DFT results

Q: What does r2SCAN give for Ti2N2O (I4/mmm, tetragonal)?
A: The volume is 14.2 Å³/atom.

Q: What does PBEsol give for LaGa3O6 (Pc, monoclinic)?
A: The mean electronic relative permittivity is 5.017 and the long-wavelength refractive index (mean over directions) is 2.240.

Q: What does SOGGA11 give for Li2Ni4As3P (Amm2, orthorhombic)?
A: The volume is 15.0 Å³/atom.

Task: estimate the PET-MAD-S 1.6 (machine-learned potential) result for SrMg2H6 (P-31m).
Answer: formation energy -0.35 eV/atom

Task: estimate the optB88-vdW result for MgNbPt2 (P4/mmm, tetragonal) (remark: doubtful).
Answer: mean Fermi velocity 5.406 10⁵ m/s

Task: estimate the PET-OMat-S (machine-learned potential) result for Cs2NaLiTeSe (I212121).
Answer: transverse speed of sound in a polycrystal 1.426 km/s and elastic Debye temperature 143.1 K

Q: What does GFN1-xTB (tight binding) give for PbSi3CGe3 (Pmm2, orthorhombic) (remark: without LO-TO splitting)?
A: The highest zone-center phonon is 732 cm-1.

Task: estimate the r2SCAN result for Al2SiS (I-42d, tetragonal).
Answer: electron effective mass 0.34 m_e

Q: What does HSE06 give for SrFeCoP2 (I-4m2)?
A: The theoretical band gap is 0.00 eV.

Task: estimate the optPBE-vdW result for YLu3Sb2Se2 (Cm).
Answer: density of states within about 0.2 eV of the Fermi level 0.404 states/eV per atom

Task: estimate the optB88-vdW result for Sr2Ge4Te5S (C2/m, monoclinic).
Answer: electron effective mass 0.15 m_e

Task: estimate the HSE06+D3(BJ) result for Cu2TiSnO6 (Pmm2, orthorhombic) (remark: not the ground state).
Answer: largest spin moment on one atom 0.772 μB

Experiment gives SnSe2 (CdI2 type, P-3m1) at ambient pressure a smallest direct gap of 1.97 eV (single crystal, 77 K, allowed direct transitions, optical absorption edge).
Q: What does HSE06 give for stannic selenide (R-3m, rhombohedral) (at a pressure of 3 GPa)?
A: The theoretical smallest direct gap is 0.894 eV.

Task: estimate the SCAN+rVV10 result for niobium(IV) selenide (P63/mmc, hexagonal).
Answer: density of states within about 0.2 eV of the Fermi level 0.582 states/eV per atom

Q: What does PBEsol+U give for MgCu2SiTe3Se (Cm)?
A: The volume is 25.8 Å³/atom.

Task: estimate the HSE06 result for InAl5As3P3 (P3m1) (-3% biaxial strain in the (0001) plane, other dimensions held).
Answer: mean distance to the nearest neighbour 2.375 Å, shortest distance from P to its first shell of neighbours 2.343 Å and longest distance from P to its first shell of neighbours 2.361 Å

Q: What does r2SCAN give for Ag5Co (P4/mmm)?
A: The density of states within about 0.4 eV of the Fermi level is 0.401 states/eV per atom, the highest zone-centre vibration of the computed cell is 199.6 cm⁻¹ and the largest spin moment on one atom is 2.112 μB.

Task: estimate the r2SCAN+D4 result for hexagonal InGaO3.
Answer: static dielectric constant 11.6

Task: estimate the r2SCAN+D3(BJ) result for Sc3PtGa5 (P-62m, hexagonal).
Answer: volume 17.1 Å³/atom

Q: What does BLYP give for ScCu4In (F-43m, cubic)?
A: The theoretical band gap is 0.00 eV.

Q: What does PBEsol give for Hf2NbInC (P4/mmm, tetragonal)?
A: The volume is 17.3 Å³/atom.

Task: estimate the LDA result for CaAg3Zn2 (Cmmm).
Answer: formation energy -0.25 eV/atom

Task: estimate the HSE06 result for Ni3Ge (P63/mmc, hexagonal) (lattice fixed to that of Ni3Sn).
Answer: theoretical band gap 0.00 eV

Task: estimate the rigid-ion Morse (force field) result for rutile SnO2 (P42/mnm) (-3% uniaxial strain along [110]).
Answer: energy relative to the unstrained cell 14.01 meV/atom and uniaxial stress, positive in tension -12.85 GPa

Q: What does PET-OMAD-S (machine-learned potential) give for GaAlN2 (R3m, rhombohedral) (at a pressure of 4 GPa)?
A: The volume is 10.7 Å³/atom.

Task: estimate the PBEsol result for InAsO4 (I41/amd).
Answer: lowest optical phonon at the zone centre (negative if imaginary) 55.97 cm⁻¹, mean electronic relative permittivity 4.144, mean linear thermal expansion coefficient at 300 K 5.284 10⁻⁶/K, thermal expansion coefficient across the c axis at 300 K 6.696 10⁻⁶/K, thermal expansion coefficient along the c axis at 300 K 2.459 10⁻⁶/K and mean Grüneisen parameter at 300 K 0.821

Task: estimate the HSE06+D3(BJ) result for Sn2GeSSe5 (P3m1).
Answer: theoretical smallest direct gap 1.065 eV and hole mass (harmonic mean over directions) 0.534 m_e

Q: What does DD-PBE0 give for BeZn3SeTe3 (Cm)?
A: The theoretical smallest direct gap is 1.939 eV.

Task: estimate the PBEsol result for KLiZnTe2 (I-4m2).
Answer: static dielectric constant 12.7

Q: What does LDA (VWN) give for LaGeS (P4/nmm, tetragonal)?
A: The density of states within about 0.2 eV of the Fermi level is 0.477 states/eV per atom.

Q: What does r2SCAN give for strontium trisulfide (Aea2, orthorhombic) (remark: without LO-TO splitting)?
A: The highest zone-center phonon is 481 cm-1.

Q: What does PET-MAD-S 1.6 (machine-learned potential) give for MgZn4Se4Te (Imm2, orthorhombic) (remark: without LO-TO splitting)?
A: The highest zone-center phonon is 329 cm-1.